1. Ge2SnTe3S [No. 8]: GGA-PBEsol K0 35 GPa